First-principles data

Q: What does HSE06@PBE give for cubic Li8Te3O (Pm-3m)?
A: The calculated Eg (direct) is 2.377 eV.